First-principles data

Task: estimate the r2SCAN result for TiNi$_4$P$_2$ [No. 136].
Answer: first-step mass gain due to Mg uptake 2.5 %

Q: What does r2SCAN give for V$_4$C$_3$ [No. 65]?
A: The first-step mass gain due to Mg uptake is 60.8 %.

Task: estimate the r2SCAN result for La$_8$GeP$_5$ [No. 82].
Answer: first-step mass gain due to Mg uptake 1.3 %

Q: What does r2SCAN give for LaTc2Ge2 [I4/mmm]?
A: The first-step mass gain due to Mg uptake is 5.7 %.

Q: What does r2SCAN+rVV10 give for La$_4$Cu$_5$Sb$_8$ [No. 99]?
A: The first-step mass gain due to Mg uptake is 1.3 %.

Q: What does r2SCAN give for YGa$_3$ [No. 194]?
A: The first-step mass gain due to Mg uptake is 1.6 %.

Task: estimate the r2SCAN result for Lu$_3$Rh$_2$In$_3$ [No. 189].
Answer: first-step mass gain due to Mg uptake 15.3 %

Q: What does r2SCAN give for CaLa$_5$S$_8$ [No. 82]?
A: The first-step mass gain due to Mg uptake is 4.9 %.

Task: estimate the r2SCAN result for δ-MoN [P63mc].
Answer: first-step mass gain due to Mg uptake 11.1 %

Task: estimate the r2SCAN result for cubic perovskite strontium manganite.
Answer: first-step mass gain due to Mg uptake 6.4 %

Task: estimate the r2SCAN result for La$_8$Ge$_5$I [No. 82].
Answer: first-step mass gain due to Mg uptake 1.1 %

Q: What does r2SCAN give for Ca$_2$YO$_3$ [No. 71]?
A: The first-step mass gain due to Mg uptake is 3.7 %.